First-principles data

HSE06+D3(BJ) gives La4Te3SeCl4 (space group Fmm2) (remark: doubtful: the cell and its end members may not have kept one structure) an alloy formation enthalpy from the Pmmn parent compounds LaSeCl and LaTeCl of 14.00 meV atom⁻¹.